First-principles data

titanium(IV) telluride (TiTe2), ultrathin sheet / DFT-LDA / formation energy from the elements -0.65 eV atom⁻¹